[PBEsol+D3] sellaite (F2Mg), (100) slab, film thickness 4.7 Å: EA = 2.75 eV
[GGA-PBE] rock-salt ZrN (Fm-3m), neutral N vacancy, 32-atom cell: N(E) within ~0.4 eV of EF = 0.352 states/eV per atom
[PBEsol+D3] trigonal ordered Sn0.5Ge0.5S1.75Se0.25 (P3m1, No. 156) (remark: doubtful: it includes the strain energy of another functional's geometry): ΔH_mix relative to Sn4S7Se (P3m1) and Ge4S7Se (P3m1) = 37.19 meV/atom
[HSE03] SnZnSe2 (R3m): calculated min. direct gap = 0.745 eV
[PBE+D3(BJ)] monoclinic PtSSe (P2_1/m, No. 11), sheet, 3 monolayers: cleaving energy = 0.63 J m⁻²
[SevenNet-0 (machine-learned potential)] CdBiS2Cl (Pnma), (001) surface, 6.3 Å film: E_surf = 0.31 J m⁻²
[RPBE] rhombohedral ordered Ta0.5Nb0.5C (R-3m, No. 166), (11-20) slab, film thickness 9.5 Å: N(E) within ~0.2 eV of EF = 0.381 states/eV per atom
[RPBE] rhombohedral ordered InP0.5As0.5 (R3m, No. 160), neutral point defect As(In) (next to 1 As and 3 P), 28-atom supercell: calculated maximum gap around the Fermi energy = 0.327 eV, calculated E_gap (HOMO-LUMO) = 0.327 eV
[GGA-PBE] S (P3121), Se substituting for S, 1 in 27: unit-cell parameter a = 5.116 Å, unit cell dimension c = 4.428 Å, ⟨dNN⟩ (dopant site, 2-fold coordination) = 2.231 Å, lattice volume change on a per-atom basis = 0.134 %
[PBE+D3(BJ)] InTe (P63/mmc), As substituting for Te, 6.25% As (remark: doubtful: the moment doesn't fit the electron count, so bands are partly filled on this k-mesh): M_tot per cell = 0.534 μ_B, largest local magnetic moment (spin contribution) = 0.033 μ_B
[HSE06@PBE] epsilon-InSe (P-6m2, No. 187), sheet, 3 monolayers: ionization energy = 5.81 eV
[GGA-PBEsol] monoclinic Co4Pd3 (C2/m, No. 12), (100) slab, film thickness 15.6 Å: N(E) within ~0.2 eV of EF = 1.022 states/eV per atom, spin polarisation of the electronic states near the Fermi level = -70.26 %, largest local magnetic moment (spin contribution) = 1.937 μ_B
[EAM (force field)] hcp Al (P63/mmc), (11-20) surface, 8.5 Å film: E_surf = 0.79 J m⁻²; vs lab value: Al (Fm-3m): mean surface energy = 1.08 J/m² (at the melting point)
[TPSS] MgZnCd8Se10 (Pm): hole effective mass (harmonic mean over directions) = 0.237 m₀, ΔH_mix relative to MgCd4Se5 (Cm) and ZnCd4Se5 (Cm) = 0.003 meV/atom
[GGA-PBE] cubic CsH6KRbSc (F-43m, No. 216): ΔEf = -0.29 eV/atom
[GGA-PBE] orthorhombic INi2P (Pmn2_1, No. 31), (100) slab, film thickness 7.0 Å: N(E) within ~0.2 eV of EF = 0.709 states/eV per atom